Simulation summary

formula, case, method, remark, result
anatase TiO2 with 2 Er for Ti and 1 O vacancy in 16 formula units, "lowest arrangement found, stress-free, space group P1, the ideal anatase cell's axes a ≤ b, single domain at 0 K and fixed strain", r2SCAN+rVV10 with PBEsol's Born charges and ε∞, "this method missed its lab check; the anatase cell is probably only metastable; functionals disagree on whether it's polar; the cell is polar, so this may be a frozen ferroelectric's response", mean static permittivity 43.1; static permittivity along a 47.5; static permittivity along b 57.6; static permittivity along c 24.3
wurtzite CoO(0001) with 5.7 bridging OH per nm² (a model of cobalt's native oxide), "reaction Ru(tmm)(CO)3 → C7H5O3Ru* + H* (by C-H scission, and then H2O leaves to the gas, taking the surface's OH with it; Ru(tmm)(CO)3 = tricarbonyl(trimethylenemethane)ruthenium), 1.40 nm² cell, gas at 10 Pa", transition-state theory on optB88-vdW//r2SCAN+rVV10, not checked against measurements; this method nearly closes the oxide's gap; with estimated vibrations, Arrhenius activation energy of desorption of the gaseous product (250 °C) 1.11 eV; log10 of the rate constant of desorption of the gaseous product in s⁻¹ (250 °C) 6.1
clean Ru(0001) surface, "reaction Ta(NtBu)(NMe2)3 → Ta(NtBu)(NMe2)2* + NMe2* (Ta(NtBu)(NMe2)3 = (tert-butylimido)tris(dimethylamido)tantalum) at a full inhibitor layer of aniline (bound by aniline → C6H6N* + ½ H2; 1.9 per nm²), less one molecule per cell,, A = 1.57 nm² per cell", r2SCAN+rVV10, not checked against measurements, "transition-state energy (relative to the separated reactants) -1.86 eV; activation barrier (from the adsorbed state) 1.22 eV; shift of the transition-state energy by the inhibitor (inhibited less uninhibited surface, each at its best site) 1.78 eV; reaction energy (from the separated reactants to the adsorbed products) -2.25 eV"
cyclo-C(CCH)CCHCHCH adsorbed on the Al/Ir-terminated IrAl(110) surface, -, optB88-vdW//rev-vdW-DF2, the same calculation in rev-vdW-DF2 missed its lab check, formation energy (against CH4(g) and H2(g)) 8.37 eV